First-principles data

| Compound | Method | Remark | Cu_Ir–V_Ir pair migration barrier along [001] [eV] | Cu_Ir–V_Ir pair migration barrier along [1-20] [eV] | Em of the Cu interstitial/interstitialcy along [001] [eV] | Em of the Cu interstitial/interstitialcy along [1-20] [eV] |
|---|---|---|---|---|---|---|
| Cu diffusion within the Σ5 symmetric tilt grain boundary with (210) boundary plane and [001] tilt axis in fcc Ir | DFT (PBEsol) | the same calculation in r2SCAN missed its lab check | 1.58 | 2.04 | 1.77 | 2.49 |